Computed values

2H-CuGaO₂
functional: MS2
ΔH_f: -1.32 eV per atom

K₂TlBiCl₆ (Fm3̄m, No. 225)
functional: SCAN
remark: doubtful: it includes the strain energy of another functional's geometry
ΔH_f: -1.48 eV per atom

Al₈Te₂Se₃S₃ (P3m1, No. 156)
functional: PET-MAD-S 1.6+D3(BJ) (machine-learned potential)
ΔH_f: -0.76 eV per atom

NaCuAlS₃ (Imm2, No. 44)
functional: MACE-MPA-0 (machine-learned potential)
ΔH_f: -0.50 eV per atom

Ag₂CoBi (Fm3̄m, No. 225)
functional: LDA
ΔH_f: 0.57 eV per atom

Pb3C2Ge (P3m1)
functional: r²SCAN+rVV10
remark: doubtful: it includes the strain energy of another functional's geometry
ΔH_f: 1.19 eV per atom

CoAl2 (I4/mmm)
functional: AM05
ΔH_f: -0.31 eV per atom

LaTaO₄ (P2/c, No. 13)
functional: r2SCAN
remark: doubtful: it includes the strain energy of another functional's geometry
ΔH_f: -3.56 eV per atom

KCuF₂ (P4/mmm, No. 123)
functional: PBE
ΔH_f: -1.59 eV per atom

half-Heusler ScNiBi (F-43m)
functional: MACE-MPA-0 (machine-learned potential)
ΔH_f: -0.63 eV per atom

Sr₂HfZrO₆ (P4/mmm, No. 123)
functional: PBEsol
remark: doubtful: it includes the strain energy of another functional's geometry
ΔH_f: -3.41 eV per atom

In₂Ga₃Sb₅ (I4̄m2, No. 119)
functional: vdW-DF-cx
remark: doubtful: it includes the strain energy of another functional's geometry
ΔH_f: -0.06 eV per atom